Task: estimate the RPBE//rev-vdW-DF2 result for the reaction Me-amd* + HI* → HMe-amd* + I* on Cu(111) (HMe-amd: N,N'-dimethylacetamidine, Me-amd: N,N'-dimethylacetamidinate) (remark: no saddle, as the path falls straight to the products).
Answer: energy of the proposed path's top above the separately adsorbed reactants 0.15 eV

Q: What does r²SCAN+rVV10//rev-vdW-DF2 give for RhCl(PF3)2* + Al* → Rh(PF3)2* + AlCl* on Rh(111) (11.4 Al/nm² precoverage) (simulation cell of 1.57 nm² in the surface plane) (remark: the same calculation in rev-vdW-DF2 missed its lab check on clean surfaces' barriers; the surface itself rearranges; the layer rearranges into a lower form than its reference; an adsorbed state may be short-lived; it may split as it lands; the layer has a lower arrangement that the search missed; the layer rearranges into a higher form than its reference, and a lower one may exist; the search may have missed a lower arrangement of the layer; no saddle, as the path falls straight to the products; the slab's lower magnetic state isn't used)?
A: The energy of the proposed path's top above the separately adsorbed reactants is 0.21 eV.

Q: What does r²SCAN+rVV10//rev-vdW-DF2 give for the surface step Al(CH3)3* + CuI* → Al(CH3)3I* + Cu* on the Al/Cu-terminated (101) surface of θ-CuAl2 (remark: the same calculation in rev-vdW-DF2 missed its lab check; the surface itself rearranges; no saddle was found on the path; further bonds break past the saddle; the top lies below the separated reactants or products)?
A: The energy of the proposed path's top above the separately adsorbed reactants is 0.02 eV.

Q: What does RPBE//rev-vdW-DF2 give for RuCl4* + B* → RuCl3* + BCl* on Ru(0001) (23.6 B/nm² precoverage) (simulation cell of 1.02 nm² in the surface plane) (remark: the surface itself rearranges; a bond is so stretched that an adsorbate may be little more than its pieces; an adsorbed state may be short-lived; the layer has a lower arrangement that the search missed; the barrier may be far too high, as the path may not begin at the reactant's lowest pose; the search may have missed a lower arrangement of the layer; the barrier may be far too high, as the top wasn't joined to the reactant; the barrier may be too low, as DFT didn't follow the whole path; no saddle, as the path falls straight to the products)?
A: The energy of the proposed path's top above the separately adsorbed reactants is 0.72 eV.